First-principles data

KH3Se2O6 [Pbcn, #60] was studied in revPBE, where its calculated smallest valence-to-conduction band separation at the same k-point equals 4.90 eV. As measured, it has an optical gap of 4.9 eV (single crystal, 298 K, approximate value, optical absorption edge).